We ran MACE-MPA-0 (machine-learned potential) on PbTeO3 (space group P21/c, No. 14) and found that its lowest optical phonon frequency at Γ (imaginary shown as negative) is 36.70 cm-1.
When MnGeF4 (space group C2/c, No. 15) is calculated with PET-OMat-S (machine-learned potential), the volume is 14 Å³ per atom.